Simulation summary

V_O + H near the interface of o-Hf0.5Zr0.5O2(100) on amorphous SiO2, 5.7 Å into the a-SiO2 from interface 1 by r2SCAN meta-GGA (remark: one site in one model; includes a wider rearrangement of the stack; the passivant doesn't stay bonded at the defect; its depth differs with its charge; not checked against measurements) => hydrogen binding energy (positive when bound, relative to the free atom) for a charge-conserving reaction at q = +2 0.75 eV
H-containing Si vacancy near the interface of Si3N4 on (001) Si, 1.2 Å from interface 1 on the Si side by r2SCAN meta-GGA (remark: one site in one model; includes a wider rearrangement of the stack; its rebonding leaves an atom further out short of a bond; not checked against measurements) => binding energy relative to an isolated H atom with the Fermi level at the Si valence band maximum (positive = bound) 3.70 eV
an O vacancy with added H near the interface of SiO2 on Si(001), 1.1 Å into the amorphous SiO2 from interface 1 by HISS (remark: one site in one model; not checked against measurements) => hydrogen binding energy (positive when bound, relative to the free atom) for a charge-conserving reaction at q = +1 4.24 eV, hydrogen binding energy (positive when bound, relative to the free atom) for a charge-conserving reaction at q = 0 0.91 eV, binding energy relative to an isolated H atom with the Fermi level at the Si valence band maximum (positive = bound) 2.46 eV, H detachment energy to a free atom (electron chemical potential at Si midgap, positive if bound) 1.76 eV, Eb vs. free H atom (EF = EC of Si, positive if bound) 1.05 eV
N on O's site with added H near the interface of amorphous Al2O3 on amorphous InGa3Zn2O8, 6.3 Å into the amorphous InGa3Zn2O8 from interface 1 by HISS (remark: one site in one model; not checked against measurements) => hydrogen binding energy (positive when bound, relative to the free atom) for a charge-conserving reaction at q = +1 3.67 eV, hydrogen binding energy (positive when bound, relative to the free atom) for a charge-conserving reaction at q = 0 4.52 eV, hydrogen binding energy (positive when bound, relative to the free atom) for EF at the bottom of the conduction band of amorphous InGa3Zn2O8 3.21 eV